First-principles data

r2SCAN+rVV10//rev-vdW-DF2 gives the reaction cyclo[CH(SiI3)CHCHCHCH]* → cyclo[CH(SiI2)CHCHCHCH]* + I* on Si/Ti-terminated C54-TiSi2(131) (axes a < b < c) (remark: the same calculation in rev-vdW-DF2 missed its lab check; close to its periodic image, so may depend on the cell's size; it probably has a faster way to split) a reaction barrier measured from the adsorbed reactant of 0.04 eV and a TS energy vs. gas-phase reactant of -2.25 eV.
LAK on r2SCAN geometries predicts that an O atom (bonded to 1 Ga and 2 Zn; 3.51 Å from the defect) at interstitial H (charge -1; as a hydroxyl; nearest metals Ga at 2.4 Å, Zn at 2.5 Å, Zn at 3.1 Å, Ga at 3.1 Å and Zn at 3.2 Å) in a-GaZnO (Ga:Zn = 2:1) (remark: such values missed their lab check; a learned potential made the glass; it may ionize in a larger cell; metals trap two of the electrons) has a ¹⁷O quadrupolar coupling constant C_Q of -4.29 MHz.